Calculated properties

the aqueous cleavage of the P-O bond of [PH(O)2-OCH2CH3]⁻ by acid hydrolysis with H3O⁺, 3 further explicit waters, etchant at 1 mol/L, direct path with no adduct
functional: ωB97M-V/SMD//B3LYP-D4
remark: this method missed its lab check
relative Gibbs energy of the pre-reactive complex (25 °C, separated reactants as zero): 1.3 kJ mol⁻¹
activation free energy with respect to the isolated reactants at 25 °C (P–O scission with new P–O bond formation and 2 H transfers): 103.2 kJ mol⁻¹
Gibbs free energy of the product complex relative to the separated reactants at 25 °C: -12.2 kJ mol⁻¹

clean Ru(0001) surface, reaction Hf(NMe2)4 → Hf(NMe2)3* + NMe2* (Hf(NMe2)4 = tetrakis(dimethylamido)hafnium) at a full inhibitor layer of diethyl sulfide (bound by Et2S → C2H5S* + C2H5*; 2.5 per nm²), 1.57 nm² cell
functional: r2SCAN+rVV10
remark: not checked against measurements; an unconfirmed saddle; the inhibitors move aside, over an unknown barrier
TS energy relative to separated reactants: 0.62 eV
ΔE‡ (from the adsorbed state): 1.51 eV
transition-state destabilization by the inhibitor (positive if raised), inhibited minus uninhibited surface at their respective best sites: 3.81 eV

amorphous InGaZnO4 (cooled at 3 K/ps), O atom (bonded to 2 In and 1 Zn; 3.72 Å from the defect) at an O vacancy holding one H (charge +1; as H on metal; the missing O was bonded to 2 In and 1 Ga; nearest metals Ga at 1.9 Å, In at 2.0 Å, In at 2.4 Å, Ga at 3.3 Å and Zn at 3.4 Å)
functional: r2SCAN
remark: such values missed their lab check; a learned potential made the glass
C_Q (e²qQ/h) of ¹⁷O: 4.65 MHz
electric field gradient asymmetry parameter: 0.73

solid Cu(C7H10F6NO2)2 (C7H10F6NO2 has SMILES COCCNCC([O-])(C(F)(F)F)C(F)(F)F), molecular crystal, space group P-1, 3 formula units per primitive cell
functional: rev-vdW-DF2
remark: this method missed its lab check on differences between like compounds; melting and decomposition are ignored; this method overstates metal-organics' vapor pressures, on average over tenfold; this functional's sublimation energies depend on the pseudopotentials
base-10 logarithm of the vapor pressure in Pa at 25 °C: -8.1
base-10 logarithm of the vapor pressure in Pa at 150 °C: -0.1
base-10 logarithm of the vapor pressure in Pa at 200 °C: 1.9
base-10 logarithm of the vapor pressure in Pa at 250 °C: 3.5
equilibrium sublimation temperature at p = 1 Torr: 479 K

face-centered cubic gold, Cd_Au center
functional: PBEsol
remark: this method missed its lab check
V_rel: 1.8 Å^3
formation energy sensitivity to equibiaxial tensile strain in the (111) plane, ∂E_form/∂ε: -12 meV/%
slope of defect formation energy vs. axial tensile strain, uniaxial stress in the [100] direction: -1 meV/%

dissociation of adsorbed H₂ into 2 H adatoms on Mo(110) with C₆H₆ preadsorbed at 1.1 nm⁻², 1.75 nm² cell
functional: RPBE//rev-vdW-DF2
remark: the clean surface's cell may differ in width
difference in gas-referenced transition-state energy between the covered and clean surfaces (covered − clean): 0.02 eV

MoCl₅-treated amorphous Ta₂O₅ (4.7 OH/nm², bearing MoCl₄* and Cl*, with one O transferred from the surface to Mo in the optimized geometry), reaction MoOCl4* + H2 → MoHOCl3* + HCl, 1.27 nm² cell, gas at 10 Pa
functional: transition-state theory on optB88-vdW//r2SCAN+rVV10
remark: not checked against measurements; one patch of a glass that a learned potential made; the precursor's own reaction is doubtful; the reference surface relaxed to a lower form; the slab has a lower form
Arrhenius activation energy referenced to the adsorbed state at 250 °C: 1.21 eV
log10 of the rate constant from the adsorbed state in s⁻¹ at 250 °C: -1.6
log10 kr (reverse reaction, kr in s⁻¹) at 250 °C: 9.8
Arrhenius-form activation energy for release of the gaseous product from the surface at 250 °C: 0.39 eV
log10 of the desorption rate constant of the gaseous product in s⁻¹ at 250 °C: 11.4
log10 γ (γ = reaction probability per collision) at 250 °C: -13.9

methylated amorphous SiO2 (a model of SiOCH), with 2.8 Si-CH3 and 1.4 OH per nm², reaction O-H* + SiMe2(nOct)(NMe2) → O-SiMe2(nOct)* + HNMe2 (SiMe2(nOct)(NMe2) = (dimethylamino)dimethyl(octyl)silane), 2.90 nm² cell
functional: optB88-vdW//r2SCAN+rVV10
remark: r2SCAN+rVV10 missed its lab check on barriers; one patch of a glass that a learned potential made; the slab may have a lower form
ΔE‡ (from the adsorbed state): 0.59 eV
TS energy relative to separated reactants: -0.82 eV